With HISS, we obtain for C₄H₆Cl₁₀Ge₄ (No. 2) (-1% uniaxial strain along [010]) a calculated energy gap of 6.0 eV.